First-principles data

Task: estimate the r2SCAN result for Sr6Te5Se (space group #12) (remark: doubtful).
Answer: average electron effective mass 0.36 m_0